| Formula | Space group | System | Theory | Remark | E_f [eV] |
|---|---|---|---|---|---|
| hexagonal Ti3Zr3Ge2P | P-62m | neutral V_Ge, 27-atom supercell, referenced to the pure elements | hybrid DFT (HSE06) | doubtful: it includes the strain energy of another functional's geometry | 4.74 |
| GeTiTe3 | - | neutral V_Ti in a sheet, 30-atom supercell, referenced to the pure elements | r2SCAN+D3(BJ) | doubtful: it includes the strain energy of another functional's geometry | 2.32 |
| orthorhombic LiH2SeI | Pmma | neutral H_i, 40-atom supercell, referenced to the pure elements | DFT (r2SCAN) | - | 1.23 |
| monoclinic magnesium scandium tantalum nitride (MgSc2TaN4) | P2/m | neutral V_N (next to 2 Mg, 3 Sc and 1 Ta), 32-atom supercell, referenced to the pure elements | r2SCAN+SOC | - | 4.10 |